Computed values

Calculations on niobium [Fddd, orthorhombic] ((010) in-plane biaxial strain of +1.5%) with PBEsol yield a longest Nb–neighbour distance in the first coordination sphere of 2.965 Å and a (010) out-of-plane strain of -1.815 %.

Calculations on gallium antimonate [P2/c, monoclinic] with r²SCAN (remark: without LO-TO splitting) yield an ω_max(Γ) of 783 cm^-1.

Calculations on Zr3Nb3C4 [C2] with PET-OMAD-S (machine-learned potential) yield a formation energy from the elements of -0.68 eV/atom.

With PBEsol+DMFT, we obtain for CuCrSe2 [R3m] (at 5 GPa) a computed band gap E_g of 0.00 eV.

With LDA, we obtain for NbLaBa2O6 [I4/m, tetragonal] (-0.8% [100] uniaxial strain) a computed E_g^dir of 3.233 eV.

Calculations on Ca2Ru [Fm-3m] with LDA yield a volume of 24.7 Å³/atom.

Calculations on Ca3MgO4 [Cmmm] (-0.8% uniaxial strain along [001]) with PBEsol yield an energy relative to the unstrained structure of 0.490 meV per atom and a uniaxial stress (tension positive) of -1.571 GPa.

With HSE06, we obtain for Ti3Cu2Zn [P4/mmm] (remark: doubtful) a formation energy from the elements of -0.11 eV/atom.

With LDA, we obtain for CoVSi [F-43m, cubic] a lowest optical phonon frequency at Γ (imaginary shown as negative) of 314.9 cm^-1.

With SG4, we obtain for GaInSSe [P63mc, hexagonal] a directionally averaged hole effective mass (harmonic mean) of 0.373 m₀.

Calculations on V3Ti2CN4 [P-6m2, hexagonal] with MS-PBEl yield a density of states within about 0.2 eV of the Fermi energy of 0.373 states/eV per atom, a spin polarization ratio near the Fermi energy of 46.83 % and a largest atomic spin magnetic moment of 0.469 μB.

With HSE06, we obtain for La2SeO5 [Aem2] (at 8 GPa) a computed E_g^dir of 4.389 eV.

Calculations on FeMn [P4/mmm, tetragonal] with RPA@r2SCAN (remark: doubtful) yield a ΔE_mix vs. Fm-3m Fe and Fm-3m Mn of -12.37 meV per atom.

With r²SCAN, we obtain for KHBr2 [R-3m] a m_e* of 0.44 m₀.

Calculations on In4NPAs2 [Amm2, orthorhombic] with r²SCAN yield a volume of 24.2 Å³/atom.

Calculations on SnScAg2 [P4/mmm, tetragonal] with r²SCAN yield an electron-phonon resistivity at 300 K of 15.8 μΩ-cm.